DFT results

Within RPBE, S substituting for Co at the Σ3 (112)[1-10] symmetric tilt grain boundary in fluorite CoSi2 (0.96 at/nm² of solute) (remark: not checked against measurements) is found to have a segregation energy relative to the equivalent site in bulk CoSi2 (negative if bound), most stable site of -0.51 eV.